## V$_{3}$HfSr$_{4}$O$_{12}$ (space group Im-3m), double counting: following, bands: r2scan, kelvin: 600
r2SCAN+DMFT at 600 K results
minimum of the magnetic-ion character at the VBM and at the CBM (DMFT, 0 if gapless or if the gap is set by a wide band): 0.00 %

## inverse trirutile WV$_{2}$O$_{6}$, double counting: following, bands: pbesol, kelvin: 600
PBEsol+DMFT at 600 K results
minimum of the magnetic-ion character at the VBM and at the CBM (DMFT, 0 if gapless or if the gap is set by a wide band): 65 %